Simulation summary

According to r2SCAN+rVV10 shifted to the HSE06 gap, TlPb2PuBr8 (P2/m) has a lowest photon energy with direct absorption coefficient α_dir ≥ 1 μm⁻¹ of 3.32 eV, a theoretical absorption onset relative to the band gap of 0.52 eV, a lowest photon energy with direct absorption coefficient α_dir ≥ 10 μm⁻¹ of 5.24 eV, a direct absorption coefficient at 589 nm of 0.00 per μm and a η_max of an ideal 0.5 μm thick solar cell (direct transitions only) of 1.0 %.

At the r2SCAN+rVV10 level, Ba2IrBiN (P4/mmm) shows an orbital-resolved DOS at EF for Ba 5d (eV⁻¹ per Ba atom) of 0.12, an orbital-resolved DOS at EF for Ir 5d (eV⁻¹ per Ir atom) of 0.53, an orbital-resolved DOS at EF for Bi 6s (eV⁻¹ per Bi atom) of 0.015, an orbital-resolved DOS at EF for Bi 6p (eV⁻¹ per Bi atom) of 0.44 and an orbital-resolved DOS at EF for N 2p (eV⁻¹ per N atom) of 0.27.